Computed values

| Crystal | Space group | System | Functional | Remark | Result |
|---|---|---|---|---|---|
| ScYF₆ | Fm3̄m | electron carriers | HSE06 + spin-orbit coupling | - | highest power factor over relaxation time (300 K) 36 ×10¹⁰ W/(m K² s); highest power factor over relaxation time (600 K) 60 ×10¹⁰ W/(m K² s); highest power factor over relaxation time (900 K) 65 ×10¹⁰ W/(m K² s) |
| 1T-platinum disulfide | - | hole transport | HSE06 + spin-orbit coupling | - | highest power factor over relaxation time (300 K) 15 ×10¹⁰ W/(m K² s); highest power factor over relaxation time (600 K) 38 ×10¹⁰ W/(m K² s); highest power factor over relaxation time (900 K) 66 ×10¹⁰ W/(m K² s) |
| Ca₄Mg[B₄O₆(OH)₆](CO₃)₂ | C2/m | hole transport | r2SCAN + spin-orbit coupling | The holes are so heavy that they may hop rather than move in bands, which the calculation assumes | highest power factor over relaxation time (300 K) 5.4 ×10¹⁰ W/(m K² s); highest power factor over relaxation time (600 K) 7.0 ×10¹⁰ W/(m K² s); highest power factor over relaxation time (900 K) 8.0 ×10¹⁰ W/(m K² s) |
| LiYC₂N₄ | Pbcn | electron carriers | r2SCAN + spin-orbit coupling | - | highest power factor over relaxation time (300 K) 18 ×10¹⁰ W/(m K² s); highest power factor over relaxation time (600 K) 39 ×10¹⁰ W/(m K² s); highest power factor over relaxation time (900 K) 46 ×10¹⁰ W/(m K² s) |
| SnBeCu₂Te₄ | I4̄ | hole transport | r2SCAN + spin-orbit coupling | The undoped crystal's own electrons and holes change the coefficient by 10 μV/K or more up to 10¹⁸ per cm³ at 300 K, up to 10¹⁹ at 600 K and up to 10²⁰ at 900 K, and the second set's often at heavier doping and lower temperature too. Those values, of which some even have their sign reversed, hang on the gap, and on giving electrons and holes the same relaxation time. r2SCAN usually makes a gap too narrow. HSE06 gives these bands a gap of 0.57 eV | highest power factor over relaxation time (with a coefficient of at least 100 microvolt per K, 600 K) 18 ×10¹⁰ W/(m K² s); highest power factor over relaxation time (with a coefficient of at least 100 microvolt per K, 900 K) 39 ×10¹⁰ W/(m K² s) |
| potassium yttrium pyrophosphate (KYP₂O₇) | Cmcm | hole transport | HSE06 + spin-orbit coupling | - | highest power factor over relaxation time (300 K) 13 ×10¹⁰ W/(m K² s); highest power factor over relaxation time (600 K) 24 ×10¹⁰ W/(m K² s); highest power factor over relaxation time (900 K) 26 ×10¹⁰ W/(m K² s) |
| LaCuZnP2 | P3m1 | electrons | r2SCAN + spin-orbit coupling | The undoped crystal's own electrons and holes change the coefficient by 10 μV/K or more up to 10¹⁸ per cm³ at 300 K, up to 10¹⁹ at 600 K and up to 10²⁰ at 900 K, and the second set's often at heavier doping and lower temperature too. Those values hang on the gap, and on giving electrons and holes the same relaxation time. r2SCAN usually makes a gap too narrow. HSE06 gives these bands a gap of 0.48 eV | highest power factor over relaxation time (300 K) 11 ×10¹⁰ W/(m K² s); highest power factor over relaxation time (600 K) 29 ×10¹⁰ W/(m K² s); highest power factor over relaxation time (900 K) 54 ×10¹⁰ W/(m K² s) |
| CdCaGe | P6̄2m | hole transport | HSE06 + spin-orbit coupling | - | highest power factor over relaxation time (300 K) 2.6 ×10¹⁰ W/(m K² s); highest power factor over relaxation time (600 K) 9.0 ×10¹⁰ W/(m K² s); highest power factor over relaxation time (900 K) 19 ×10¹⁰ W/(m K² s) |
| AlInZnF₆ | Imma | hole transport | r2SCAN + spin-orbit coupling | The holes are so heavy that they may hop rather than move in bands, which the calculation assumes | highest power factor over relaxation time (300 K) 9.7 ×10¹⁰ W/(m K² s); highest power factor over relaxation time (600 K) 11 ×10¹⁰ W/(m K² s); highest power factor over relaxation time (900 K) 12 ×10¹⁰ W/(m K² s) |
| CuBaAs | P6₃/mmc | hole transport | r2SCAN + spin-orbit coupling | The undoped crystal's own electrons and holes change the coefficient by 10 μV/K or more up to 10²⁰ per cm³ at 300 K, up to 10²⁰ at 600 K and up to 10²⁰ at 900 K, and the second set's often at heavier doping and lower temperature too. Those values, of which some even have their sign reversed, hang on the overlap, and on giving electrons and holes the same relaxation time. r2SCAN can close a real gap. HSE06 gives these bands a gap of 0.10 eV | highest power factor over relaxation time (300 K) 3.3 ×10¹⁰ W/(m K² s); highest power factor over relaxation time (600 K) 11 ×10¹⁰ W/(m K² s); highest power factor over relaxation time (900 K) 25 ×10¹⁰ W/(m K² s) |
| Zn₄NaAs₃ | R3̄m | hole transport | r2SCAN + spin-orbit coupling | The undoped crystal's own electrons and holes change the coefficient by 10 μV/K or more up to 10¹⁹ per cm³ at 600 K and up to 10²⁰ at 900 K, and the second set's often at heavier doping and lower temperature too. Those values, of which some even have their sign reversed, hang on the gap, and on giving electrons and holes the same relaxation time. r2SCAN usually makes a gap too narrow. HSE06 gives these bands a gap of 0.66 eV | highest power factor over relaxation time (300 K) 4.5 ×10¹⁰ W/(m K² s); highest power factor over relaxation time (600 K) 14 ×10¹⁰ W/(m K² s); highest power factor over relaxation time (900 K) 26 ×10¹⁰ W/(m K² s) |
| Sr4Ta2O9 | P63/m | holes | r2SCAN + spin-orbit coupling | The holes are so heavy that they may hop rather than move in bands, which the calculation assumes | highest power factor over relaxation time (300 K) 9.1 ×10¹⁰ W/(m K² s); highest power factor over relaxation time (600 K) 8.3 ×10¹⁰ W/(m K² s); highest power factor over relaxation time (900 K) 8.1 ×10¹⁰ W/(m K² s) |